Simulation summary

r2SCANh gives BiLuO3 [Cmc21] a net magnetic moment μ of 0.00 μB/atom.